Compound; Space group; System; Theory; Remark; Result
monoclinic Sn3Ge2SiC2; #6; -; r2SCAN meta-GGA; -; density of states within about 0.4 eV of the Fermi level 0.218 states/eV per atom
BaPdAs; P-6m2; (11-20) surface, 8.6 Å film; r2SCAN meta-GGA; -; work function 3.23 eV
orthorhombic Ca2MgSbBi; #36; neutral antimony vacancy (V_Sb), 30-atom supercell, elemental reference states; TPSS; doubtful: it includes the strain energy of another functional's geometry; defect formation energy 3.54 eV
trigonal Pd2MnO6; #162; -; r2SCAN+rVV10; -; largest spin moment on one atom 2.682 μB
monoclinic WCrN2; #8; cobalt atom occupying a chromium lattice site (Co_Cr), site fraction 1/8; r2SCAN meta-GGA; -; "density of states within about 0.4 eV of the Fermi level 0.318 states/eV per atom; spin polarisation near the Fermi level -3.25 %; net spin moment of the cell 1.274 μB; largest spin moment on one atom 2.958 μB"
tetragonal GaCuZrGe; #129; zinc atom occupying a copper lattice site (Zn_Cu), site fraction 1/8; DFT-LDA; doubtful: it includes the strain energy of another functional's geometry; substitution energy -0.11 eV
tetragonal HfSiTe; #129; -; rev-vdW-DF2; -; density of states within about 0.4 eV of the Fermi level 0.199 states/eV per atom
chalcopyrite AlCuS2; -; tellurium atom occupying an aluminum lattice site (Te_Al), site fraction 1/8; PBEsol+D3(BJ); doubtful: it includes the strain energy of another functional's geometry; substitution energy 4.39 eV
rhombohedral InPd2Sr; #166; neutral native strontium interstitial (Sr_i), 32 atoms/cell; r2SCAN meta-GGA; -; density of states within about 0.4 eV of the Fermi level 0.450 states/eV per atom
tetragonal MnCu4Te4; #121; -; PBEsol+SOC; -; "density of states within about 0.2 eV of the Fermi level 0.392 states/eV per atom; largest spin moment on one atom 3.443 μB; largest orbital moment on one atom, in size 0.060 μB"
RuAl6Si2; P-62m; (10-10) surface, 11.7 Å film; HSE06 hybrid DFT; -; density of states within about 0.2 eV of the Fermi level 0.157 states/eV per atom
tetragonal Rh2NdB2C; #139; -; DFT (PBEsol); -; volume 12.3 Å³ per atom
NbAu2Zn3; P4/mmm; neutral Zn vacancy (next to 8 Au and 4 Zn), 24-atom cell; DFT (PBEsol); -; density of states within about 0.4 eV of the Fermi level 0.429 states/eV per atom
CsScS2; R3m; (11-20) surface, 9.6 Å film; r2SCAN meta-GGA; -; calculated smallest direct gap 2.103 eV
hexagonal ZnIr3; #187; -; HSE06 hybrid DFT; -; "density of states within about 0.2 eV of the Fermi level 0.663 states/eV per atom; mean Fermi velocity 5.278 10⁵ m/s"
CaMg4Ag2; P42/mnm; (001) surface, 9.1 Å film; DFT (PBEsol); -; work function 3.56 eV
cubic CoThSb; #216; -; r2SCAN meta-GGA; -; lattice constant a 6.500 Å
Ba2CdBi2; Cmc21; (100) surface, 5.0 Å film; MACE-MPA-0 (machine-learned potential); -; surface energy 0.46 J/m²
trigonal Al3GaIn2P6; #156; hafnium atom occupying an indium lattice site (Hf_In) (site 1 of 2), site fraction 1/6; DFT (PBEsol); -; substitution energy 0.09 eV
TiIrGa5; P4/mmm; -; HSE06 hybrid DFT; -; density of states within about 0.4 eV of the Fermi level 0.328 states/eV per atom
monoclinic HgMg2Se3; #9; (010)-oriented surface, 6.4 Å thick; rev-vdW-DF2; -; electron affinity 4.21 eV
triclinic Al2In4P5Sb; #1; silicon atom occupying a phosphorus lattice site (Si_P) (site 5 of 5), site fraction 1/10; DFT (PBEsol); -; calculated gap between filled and empty levels 0.000 eV
tetragonal Li4SSe; #123; neutral sulfur vacancy (V_S), 48 atoms/cell; HSE06 hybrid DFT; -; "calculated widest gap near the Fermi level 2.133 eV; calculated gap between filled and empty levels 1.580 eV"
cubic InCoIrHf; #216; (110)-oriented surface, 4.5 Å thick; DFT-LDA; doubtful: it includes the strain energy of another functional's geometry; surface energy 1.81 J/m²
A-type Y2O3; -; cadmium atom occupying an yttrium lattice site (Cd_Y), site fraction 1/18; r2SCAN meta-GGA; -; substitution energy 8.50 eV
tetragonal Zn4SSeTe2; #121; -; DFT (PBEsol); -; volume 24.2 Å³ per atom
trigonal AlMo2WN4; #156; (11-20)-oriented surface, 7.4 Å thick; r2SCAN+SOC; doubtful: it includes the strain energy of another functional's geometry; surface energy 1.38 J/m²
FeSi; Pm-3m; -; DFT-LDA; -; "density of states within about 0.2 eV of the Fermi level 0.351 states/eV per atom; mean Fermi velocity 1.926 10⁵ m/s"
Al7P3As4; Cm; Sb substituting for P (site 3 of 3), 11.1% Sb; HSE06 hybrid DFT; -; "calculated widest gap near the Fermi level 2.060 eV; calculated gap between filled and empty levels 2.060 eV"
trigonal In2Zr8C3N3; #164; -; r2SCAN meta-GGA; -; "lattice constant a 3.323 Å; lattice constant c 25.51 Å"
rhombohedral ZnCo2Y; #160; (11-20)-oriented surface, 4.0 Å thick; HISS; -; net moment 0.75 μB per atom
MnFe2Pt; I4/mmm; (100) surface, 3.6 Å film; PBEsol+SOC; not the ground state; "density of states within about 0.2 eV of the Fermi level 1.024 states/eV per atom; largest spin moment on one atom 3.877 μB; largest orbital moment on one atom, in size 0.093 μB"